Computed values

When Al/Ru-terminated RuAl(110) with adsorbed CHCHCHCHCHC is calculated with rev-vdW-DF2, the shortest bond from adsorbate C to surface Ru is 1.89 Å, the shortest bond from adsorbate C to surface Al is 2.42 Å and the longest C-C bond length within the adsorbate is 1.52 Å.
We ran vdW-DF2 on HOAc on an otherwise adsorbate-free Ru(10-10) facet (coverage 1.09 × 10¹⁴ cm⁻², molecular state) and found that its shortest bond from adsorbate C to surface Ru is 2.19 Å.